AlGaPd2Mg4 [P-6, no. 174] / DFT (LDA) (remark: doubtful: it includes the strain energy of another functional's geometry) / energy of formation -0.51 eV/atom
BaTiSb2 [Cmcm] / PET-OMAD-S (machine-learned potential) / energy of formation -0.65 eV/atom
W2MoS4Se2 [P-3m1, no. 164] / rev-vdW-DF2 / energy of formation -0.58 eV/atom
In5P2BiSb2 [R3m, no. 160] / vdW-DF3-opt1 (remark: doubtful: it includes the strain energy of another functional's geometry) / energy of formation -0.05 eV/atom